First-principles data

When the (100) facet of HfO2 in P4_2/nmc, no. 137 (tetragonal structure, 17.9 Å slab, relaxed in the 1×1 cell, cut between atomic planes 1.79 Å apart, with Hf and O outermost on both sides, for the outermost O atom) is calculated with DFT-r2SCAN (remark: may depend on the slab's thickness), the vertical shift from the bulk lattice site (positive towards the vacuum) is 0.20 angstrom, the in-plane displacement from the bulk position is 0.95 angstrom, the q_Bader is -1.32 e and the minimum O-Hf distance is 2.093 angstrom. We ran LAK ΔSCF on r2SCAN geometries on a Ga atom (with a share of the trapped electrons; neighbours O at 1.86, 1.87 and 1.99 Å; nearest metal In at 2.64 Å; 4.09 Å from the defect) at interstitial H (charge -1; as a hydroxyl; nearest metals In at 2.5 Å, Ga at 2.6 Å, In at 2.6 Å, In at 2.7 Å and In at 3.3 Å) in amorphous indium gallium oxide with an atomic In:Ga ratio of 2:1 (remark: not checked against measurements; a learned potential made the glass; metals trap two of the electrons, and in HSE06 such forms are almost never as stable as charge +1; without the cell's charged background, about 0.2 eV higher per unit of positive charge) and found that its gallium 2p core-level binding energy minus its mean value in the film without defects is -0.93 eV. We ran HSE06 ΔSCF on r2SCAN+rVV10 geometries on a surface Ti atom (bonded to 5 O, and to O of the adsorbate; 0.7 Å below the adsorbate-free surface's top heavy atom) beside intact adsorbed acetic acid on bare (101) surface of anatase TiO2 (0.86 nm⁻² coverage) (remark: less sure for a transition metal in a compound) and found that its titanium 2p3/2 core-electron binding energy shift (ΔCEBE) from the same level in the substrate is 0.15 eV. We ran DFT-r2SCAN on an O atom (of a hydroxyl; neighbours Ga at 1.91 Å (which has 4 O), Zn at 1.93 Å (3 O); H at 0.994 Å; 0.99 Å from the defect) at two interstitial H from a split H2 (charge 0; as one H on metal and a hydroxyl; the metals nearest to either H are Zn at 1.6 Å, Ga at 2.5 Å, Zn at 2.5 Å, Ga at 3.2 Å and In at 3.7 Å) in low-density a-InGaZnO4 model with ρ = 4.75 g·cm⁻³ (remark: not checked against measurements; a learned potential made the glass; with the core hole its sign may differ) and found that its initial-state ΔBE(O 1s) vs. the O mean in the defect-free film is 1.04 eV and its ΔE_B(O 1s, initial state) with respect to the same site in the defect-free cell is 0.96 eV. When a shorted capacitor of polar (Pca21) Hf0.5Zr0.5O2 (001) between Ti-ended TiN(111) electrodes (8 cation planes thick, ordered alloy, rock-salt TiN strained to fit the film, abrupt single-domain model, polarization counted from cubic fluorite, with 1/2 H added for each outermost cation at its top interface, polarized toward the top interface) is calculated with r2SCAN+rVV10 (remark: not checked against measurements), the mid-film out-of-plane polarization as a fraction of the bulk value is 107 %. We ran HSE06 ΔSCF on an O atom (bonded to 3 Hf at 2.08 to 2.21 Å; 2.4 Å from the defect's centre; 1.6 Å into the amorphous HfO2 from the interface) at an O vacancy (charge 0; 1.1 Å into the amorphous HfO2 from the interface) in a stack of amorphous HfO2 on amorphous InGa3Zn2O8 (remark: atoms' shifts narrowly missed their lab check; one small model of the interface) and found that its O 1s XPS peak shift toward higher binding energy from the average position inside the amorphous HfO2 before the defect is introduced is 0.03 eV. When a hydroxylated tetragonal SrTiO3(001) surface with SrO termination in reconstructed form, carrying OH that bridge two Sr and lattice OH, after 0.8 OH per nm² were exchanged for F (A = 1.21 nm² per surface cell) is calculated with r2SCAN+rVV10 (remark: from a provisional projection), the mean ICOHP per F–Sr bond, added F with 2 Sr neighbours is -0.95 eV and the ICOBI bond index of the F–Sr bonds, averaged over added F with Sr coordination number 2 is 0.11. We ran rev-vdW-DF2//r2SCAN+rVV10 on acetic acid adsorbed on bare Si(111), with adatoms and rest atoms (2×2) (coverage 0.65 per nm², reacted: 1 of its O on 1 Si, 1 of its C on 1 Si, inserted into a surface bond, and in the surface 1 Si-Si bond opened) (remark: the same calculation in r2SCAN+rVV10 missed its lab check; other products may be lower) and found that its E_ads for reactive adsorption from the gas phase (negative if exothermic) is -1.32 eV.